DFT results

Task: estimate the r2SCAN with HSE06 band edges result for the point defect F_i in Si (optimal growth conditions for forming the defect).
Answer: defect formation energy ΔH_D,q (q = +1, E_F = E_V) 1.63 eV and defect formation energy ΔH_D,q (q = -1, E_F = E_V) 3.38 eV